DFT results

Formula & Space group & System & Theory & Remark & Result \\
\hline
ScTi$_{3}$In$_{3}$ & #176 & (0001) face, 9.4 Å thick film & r²SCAN & - & work function 4.2 eV \\
YB$_{6}$ & #221 & P$_{\mathrm{B}}$ defect, 1 out of 48 & HSE06 & doubtful: it includes the strain energy of another functional's geometry & substitution energy 3.6 eV \\
PdS & #131 & (101) face, 15.1 Å thick film & r²SCAN & - & mean distance to the nearest neighbour 2.301 Å; distance between the film's outermost nuclei 13.48 Å; shortest distance between two atoms 2.240 Å \\
KBr2Cl & Cm & Te substituting for Br (3-fold site), 1 in 16 & DD-r²SCANH & doubtful & calculated widest gap near the Fermi level 2.811 eV \\